Simulation summary

| crystal | space group | case | functional | result |
|---|---|---|---|---|
| KY(CO₃)₂ | C2/c, No. 15 | - | r2SCAN | adhesion work on the Al(001) surface (r2SCAN meta-GGA) 0.25 J/m2; interfacial energy with Al(001) (r2SCAN) 1.32 J/m2; ratio of work of adhesion to work of cohesion for the interface with Al(001) (DFT-r2SCAN) 0.12 |
| Sc₂O | Fd-3m, No. 227 | partner: Al(001) | r2SCAN | adhesion work on the Al(001) surface (r2SCAN meta-GGA) 2.11 J/m2; ratio of work of adhesion to work of cohesion for the interface with Al(001) (DFT-r2SCAN) 0.98; interfacial energy with Al(001) (r2SCAN) 0.07 J/m2 |
| double perovskite Sr₂YTaO₆ | - | partner: Al(001), face: (1 1 -1) | r2SCAN | adhesion work on the Al(001) surface (r2SCAN meta-GGA) 0.97 J/m2 |